Formula & Case & Method & Remark & Reaction energy (from the separated reactants to the product) [eV] \\
\hline
clean Si(001)-2×1, calculated in a cell of four dimers & reaction Si2H6(g) → SiH3* + SiH3* (dissociative adsorption; the two halves go to facing atoms of two dimer rows) at whichever two nearby dimer atoms give the lowest path (bare Si and bare Si), 1.18 nm² cell & rev-vdW-DF2//r²SCAN+rVV10 & not checked against measurements; a state with two lone dangling bonds may have a lower, spin-polarized form; its electronic state is in doubt & -1.86 \\